The reaction Ru(dmbd)(CO)3 → C9H9O3Ru* + H* (by C-H scission; Ru(dmbd)(CO)3 = tricarbonyl(2,3-dimethylbutadiene)ruthenium) at a full inhibitor layer of 3-hexyne (bound by hexyne → C6H9* + ½ H2; 3.2 per nm²), less one molecule per cell, on Ru(0001) (clean surface) (1.57 nm² cell) was studied in optB88-vdW//r2SCAN+rVV10 (remark: not checked against measurements), where its transition-state energy (relative to the separated reactants) equals 0.85 eV, its activation barrier (from the adsorbed state) equals 1.52 eV and its shift of the transition-state energy by the inhibitor (inhibited less uninhibited surface, each at its best site) equals 3.72 eV.

The reaction Mo(C6H6)2 → Mo(C6H6)* + C6H6 at a full inhibitor layer of acetic acid (bound by AcOH + NH2* → C2H3O2* + NH3; 4.3 per nm²) on amorphous Si3N4 with 4.3×10¹⁴ cm⁻² NH2 and 4.3×10¹⁴ cm⁻² NH (1.16 nm² cell) was studied in HSE06-D3(BJ)//r2SCAN+rVV10 (remark: not checked against measurements; a structure isn't fully relaxed; from a constrained structure, not a true saddle; its edge-sharing tetrahedra may be unusually reactive; one patch of a glass that a learned potential made; the slab has a lower form; the true top may be higher), where its transition-state energy (relative to the separated reactants) equals 0.54 eV and its shift of the transition-state energy by the inhibitor (inhibited less uninhibited surface, each at its best site) equals -0.54 eV.

The reaction C2H5O* + H2O → EtOH + OH* at a full inhibitor layer of ethanol (bound by EtOH → C2H5O* + ½ H2; 6.7 per nm²) on bare W(110) (1.48 nm² cell) was studied in optB88-vdW//r2SCAN+rVV10 (remark: r2SCAN+rVV10 missed its lab check on layers' densities and losses), where its transition-state energy (relative to the separated reactants) equals -0.36 eV and its reaction energy (from the separated reactants to the separated products) equals -0.39 eV.

The reaction Si-N + CH3OH → Si-OCH3 + H-N of one molecule with one Si-N bond in hydrogenated amorphous silicon carbonitride (SiCN:H) with 39% H (modelled as Si36N22C28H54) (at one 1.79 Å bond picked for a low product, with the attacked Si bonded to 4 N, and the leaving N to 3 Si at angles of 112° and 127° to the bond) was studied in r2SCAN on r2SCAN+rVV10 geometries (remark: barely checked against measurements; the glass is a bond-switching model; probably about 0.2 eV too low, to judge by coupled cluster on molecules), where its transition-state energy (relative to the free gas and the empty glass) equals 3.66 eV and its activation barrier (from the molecule's lowest state beside the bond) equals 3.87 eV.

Within r2SCAN+rVV10, the reaction [C6H13S]* + HfCl4 → Cl* + [C6H13S]HfCl3 at a full inhibitor layer of hexanethiol (bound by HexSH → C6H13S* + ½ H2; 6.1 per nm²) on Cu(111) (clean surface) (1.48 nm² cell) (remark: not checked against measurements; from a constrained structure, not a true saddle) is found to have a transition-state energy (relative to the separated reactants) of 2.97 eV and an activation barrier (from the adsorbed state) of 3.27 eV.

Within r2SCAN+rVV10, the reaction O-H* + Ru(cymene)(chd) → O-Ru(cymene)(chd·H)* (Ru(cymene)(chd) = (1,3-cyclohexadiene)(p-cymene)ruthenium) at a full inhibitor layer of bis(dimethylamino)dimethylsilane (bound by SiMe2(NMe2)2 + H* → SiC4H12N* + C2H7N; 0.7 per nm²) on methylated amorphous SiO2 as a model for SiOCH, with 2.8 Si–CH3 nm⁻² and 1.4 OH nm⁻² (1.45 nm² cell) (remark: not checked against measurements; from a constrained structure, not a true saddle; one patch of a glass that a learned potential made; the slab may have a lower form) is found to have a transition-state energy (relative to the separated reactants) of 1.04 eV, an activation barrier (from the adsorbed state) of 1.88 eV and a shift of the transition-state energy by the inhibitor (inhibited less uninhibited surface, each at its best site) of 1.04 eV.

The reaction Si-Si + HF → Si-F + H-Si of one molecule with one Si-Si bond in amorphous SiOₓ with x = 1.75 (modelled as Si40O70) (at one 2.35 Å bond picked for a low product, with the attacked Si bonded to 3 O and 1 Si, and the leaving Si to 3 O and 1 Si at angles of 106°, 111° and 113° to the bond) was studied in PBE0-D3(BJ) on r2SCAN+rVV10 geometries (remark: barely checked against measurements; the glass is a bond-switching model; other bonds change too; probably about 0.2 eV too low, to judge by coupled cluster on molecules), where its transition-state energy (relative to the free gas and the empty glass) equals 1.41 eV and its activation barrier (from the molecule's lowest state beside the bond) equals 1.81 eV.

The reaction P-O + HF → P-F + H-O of one molecule with one P-O bond in phosphosilicate glass (PSG) with P:Si = 1:8 (Si32P4O74 model) (at one 1.58 Å bond picked for a low transition state, with the attacked P bonded to 4 O, and the leaving O to 2 P at an angle of 132° to the bond) was studied in r2SCAN on r2SCAN+rVV10 geometries (remark: barely checked against measurements; the glass is a bond-switching model; other bonds change too; probably about 0.2 eV too low, to judge by coupled cluster on molecules; the highest of 3 saddles; the H passes by way of another atom; a higher saddle may lie on the way), where its transition-state energy (relative to the free gas and the empty glass) equals 0.51 eV.

The reaction Ru(tmm)(CO)3 → Ru(tmm)(CO)2* + CO (Ru(tmm)(CO)3 = tricarbonyl(trimethylenemethane)ruthenium) at a full inhibitor layer of bis(dimethylamino)dimethylsilane (bound by SiMe2(NMe2)2 + H* → SiC4H12N* + C2H7N; 1.7 per nm²) on amorphous HfO2 film surface with an areal OH density of 6.7/nm² (1.19 nm² cell) was studied in ωB97M-V//r2SCAN+rVV10 (remark: not checked against measurements; one patch of a glass that a learned potential made), where its transition-state energy (relative to the separated reactants) equals 1.06 eV, its activation barrier (from the adsorbed state) equals 1.70 eV, its shift of the transition-state energy by the inhibitor (inhibited less uninhibited surface, each at its best site) equals 0.36 eV, its reaction energy (from the separated reactants to the adsorbed products) equals 0.92 eV and its reaction energy (from the separated reactants to the separated products) equals 1.16 eV.

The reaction [C4H10O3Si]H* + MoO2Cl2 → [C4H10O3Si]MoOCl2(OH)* at a full inhibitor layer of butyltrihydroxysilane (bound by Si(nBu)(OH)3 → SiC4H11O3* + ½ H2; 5.6 per nm²) on bare TiN(100) (1.78 nm² cell) was studied in optB88-vdW//r2SCAN+rVV10 (remark: not checked against measurements; a higher saddle may lie on the way), where its transition-state energy (relative to the separated reactants) equals 2.05 eV and its activation barrier (from the adsorbed state) equals 2.51 eV.

The reaction Ru(tmm)(CO)3 → Ru(tmm)(CO)2* + CO* (and then CO leaves to the gas; Ru(tmm)(CO)3 = tricarbonyl(trimethylenemethane)ruthenium) on amorphous-like RuO2 layer on Ru(0001) with 3.8 surface OH per nm² (modelling Ru's native oxide) (1.57 nm² cell) was studied in optB88-vdW//r2SCAN+rVV10 (remark: r2SCAN+rVV10 missed its lab check on barriers; its electronic state is in doubt; one patch of a glass that a learned potential made), where its transition-state energy (relative to the separated reactants) equals 0.22 eV.

The reaction Si-H + HF → Si-F + H2 of one molecule with one Si-H bond in hydrogenated silicon nitride glass (SiN:H, H atomic fraction 20%) represented by Si44N62H26 (lowest found in a search over such bonds) was studied in r2SCAN on r2SCAN+rVV10 geometries (remark: barely checked against measurements; the glass is a bond-switching model; probably about 0.2 eV too low, to judge by coupled cluster on molecules), where its transition-state energy (relative to the free gas and the empty glass) equals 0.57 eV.

The reaction O-H* + butanal → O-(butanal·H)* on hydroxylated monoclinic ZrO2(-111), with 4.5 bridging OH per nm² (1.33 nm² cell) was studied in ωB97M-V//r2SCAN+rVV10 (remark: r2SCAN+rVV10 missed its lab check on barriers), where its transition-state energy (relative to the separated reactants) equals -0.48 eV.

The reaction [C4H10N]* + MoO2Cl2 → Cl* + [C4H10N]MoO2Cl* at a full inhibitor layer of butylamine (bound by BuNH2 + OH* → C4H10N* + H2O; 3.6 per nm²), less one molecule per cell, on amorphous Al2O3 film surface with an areal OH density of 7.2/nm² (1.11 nm² cell) was studied in rev-vdW-DF2//r2SCAN+rVV10 (remark: not checked against measurements; an unconfirmed saddle; one patch of a glass that a learned potential made; other bonds change too; the slab has a lower form), where its transition-state energy (relative to the separated reactants) equals 0.14 eV and its activation barrier (from the adsorbed state) equals 1.20 eV.

Within optB88-vdW//r2SCAN+rVV10, the reaction O-H* + HfCl4 → O-HfCl3* + HCl at a full inhibitor layer of butanethiol (bound by BuSH + OH* → C4H9S* + H2O; 5.6 per nm²), less one molecule per cell, on native copper oxide modeled as Cu2O(100) with 5.6 bridging OH nm⁻² (1.43 nm² cell) (remark: not checked against measurements) is found to have a transition-state energy (relative to the separated reactants) of 0.67 eV, an activation barrier (from the adsorbed state) of 1.22 eV, a shift of the transition-state energy by the inhibitor (inhibited less uninhibited surface, each at its best site) of 1.35 eV, a reaction energy (from the separated reactants to the adsorbed products) of 0.53 eV and a reaction energy (from the separated reactants to the separated products) of 0.48 eV.

Within rev-vdW-DF2 on r2SCAN+rVV10 geometries, the reaction Mg-O + H2O → Mg-OH + H-O of one molecule with one Mg-O bond in amorphous MgAl2O4 (at one 2.05 Å bond picked as typical, with the attacked Mg bonded to 5 O, and the leaving O to 3 Al and 1 Mg at angles of 96°, 111° and 114° to the bond) (remark: barely checked against measurements; a learned potential made the glass; other bonds change too; probably about 0.2 eV too low, to judge by coupled cluster on molecules; the search is unsure in glasses with a metal; the attacked bond doesn't fully break) is found to have a transition-state energy (relative to the free gas and the empty glass) of 1.24 eV.

The reaction Ru(tmm)(CO)3 → Ru(tmm)(CO)2* + CO* (Ru(tmm)(CO)3 = tricarbonyl(trimethylenemethane)ruthenium) at a full inhibitor layer of butylphosphonic acid (bound by BuPO3H2 → PC4H10O3* + ½ H2; 5.9 per nm²), less one molecule per cell, on Mo(110) (clean surface) (1.54 nm² cell) was studied in rev-vdW-DF2//r2SCAN+rVV10 (remark: not checked against measurements; a structure isn't fully relaxed; from a constrained structure, not a true saddle; the inhibitors move aside, over an unknown barrier; the reference layer relaxed to a lower form), where its transition-state energy (relative to the separated reactants) equals 6.99 eV, its activation barrier (from the adsorbed state) equals 7.33 eV and its shift of the transition-state energy by the inhibitor (inhibited less uninhibited surface, each at its best site) equals 11.75 eV.

Within r2SCAN on r2SCAN+rVV10 geometries, the reaction Si-N + H2O → Si-OH + H-N of one molecule with one Si-N bond in amorphous Si4O5N2 (lowest found in a search over such bonds) (remark: barely checked against measurements; a learned potential made the glass; probably about 0.2 eV too low, to judge by coupled cluster on molecules; the attacked bond doesn't fully break) is found to have a transition-state energy (relative to the free gas and the empty glass) of 0.17 eV.

The reaction Si-C + HF → Si-F + H-C of one molecule with one Si-C bond in amorphous SiOCN with 11% H (modelled as Si40O40N18C10H14) (lowest found in a search over such bonds) was studied in r2SCAN+rVV10 (remark: barely checked against measurements; the glass is a bond-switching model; probably about 0.2 eV too low, to judge by coupled cluster on molecules), where its transition-state energy (relative to the free gas and the empty glass) equals 0.51 eV.

The reaction B-N + H2 → B-H + H-N of one molecule with one B-N bond in trigonally bonded (sp²) a-BN (at one 1.44 Å bond picked as typical, with the attacked B bonded to 3 N, and the leaving N to 3 B at angles of 110° and 119° to the bond) was studied in r2SCAN+rVV10 (remark: barely checked against measurements; the glass is a bond-switching model; other bonds change too; probably about 0.2 eV too low, to judge by coupled cluster on molecules), where its transition-state energy (relative to the free gas and the empty glass) equals 1.95 eV and its activation barrier (from the molecule's lowest state beside the bond) equals 2.02 eV.

The reaction MoCl5 → MoCl4* + Cl* at a full inhibitor layer of ethanol (bound by EtOH + OH* → C2H5O* + H2O; 4.7 per nm²), less one molecule per cell, on amorphous Ta2O5 with 4.7 OH per nm² (1.27 nm² cell) was studied in HSE06-D3(BJ)//r2SCAN+rVV10 (remark: not checked against measurements; from a constrained structure, not a true saddle; one patch of a glass that a learned potential made; the slab has a lower form), where its transition-state energy (relative to the separated reactants) equals -0.06 eV and its activation barrier (from the adsorbed state) equals 1.21 eV.

The reaction Si-O + H2O → Si-OH + H-O of one molecule with one Si-O bond in methyl-terminated OSG (SiCOH) with Me/Si ≈ 0.67 (Si27C18O45H54 cell) (at one 1.61 Å bond picked for a low transition state, with the attacked Si bonded to 4 O, and the leaving O to 2 Si at an angle of 133° to the bond) was studied in rev-vdW-DF2 on r2SCAN+rVV10 geometries (remark: barely checked against measurements; the glass is a bond-switching model; probably about 0.2 eV too low, to judge by coupled cluster on molecules), where its transition-state energy (relative to the free gas and the empty glass) equals 0.91 eV and its activation barrier (from the molecule's lowest state beside the bond) equals 1.02 eV.

Within rev-vdW-DF2//r2SCAN+rVV10, the reaction [C4H9S]* + Hf(NMe2)4 → NMe2* + [C4H9S]Hf(NMe2)3 (Hf(NMe2)4 = tetrakis(dimethylamido)hafnium) at a full inhibitor layer of butanethiol (bound by BuSH → C4H9S* + H*; 5.1 per nm²), less one molecule per cell, on clean TiSi2(001) with the C54 structure (1.57 nm² cell) (remark: not checked against measurements; from a constrained structure, not a true saddle; the slab has a lower form; the true top may be higher) is found to have a transition-state energy (relative to the separated reactants) of 1.73 eV and an activation barrier (from the adsorbed state) of 2.30 eV.

Within PBE0-D3(BJ) on r2SCAN+rVV10 geometries, the reaction Si-C + H2O → Si-OH + H-C of one molecule with one Si-C bond in Si46N32C26H28 model of a-SiCN:H at 21 at% H (at one 1.91 Å bond picked for a low product, with the attacked Si bonded to 2 N and 2 C, and the leaving C to 1 H and 3 Si at angles of 84°, 114° and 122° to the bond) (remark: barely checked against measurements; the glass is a bond-switching model; this glass's gap and easiest reactions may be those of defects; probably about 0.2 eV too low, to judge by coupled cluster on molecules) is found to have a transition-state energy (relative to the free gas and the empty glass) of 0.99 eV and an activation barrier (from the molecule's lowest state beside the bond) of 1.63 eV.

The reaction O-H* + MoO2Cl2 → O-MoO2Cl* + HCl (first ligand exchange) on hydroxylated anatase TiO2(001) surface with a terminal OH density of 4.7 nm⁻² (1.28 nm² cell) was studied in ωB97M-V//r2SCAN+rVV10 (remark: r2SCAN+rVV10 missed its lab check on barriers), where its transition-state energy (relative to the separated reactants) equals -0.33 eV and its reverse barrier (from the adsorbed products) equals 0.24 eV.